1. Ru1 Ti2 Zn1 [P4/mmm, No. 123]: r2SCAN 3d orbital population per Ti atom (occupied states) 3.0, E_F-referenced center of mass of the occupied Ti 3d partial DOS -2.06 eV, 4d orbital population per Ru atom (occupied states) 7.4, E_F-referenced center of mass of the occupied Ru 4d partial DOS -3.08 eV, 3d orbital population per Zn atom (occupied states) 9.9, E_F-referenced center of mass of the occupied Zn 3d partial DOS -7.37 eV
2. Mg3Pd2Ag2 [C2/m]: r2SCAN 4d orbital population per Pd atom (occupied states) 9.7, E_F-referenced center of mass of the occupied Pd 4d partial DOS -3.07 eV, 4d orbital population per Ag atom (occupied states) 9.9, E_F-referenced center of mass of the occupied Ag 4d partial DOS -5.17 eV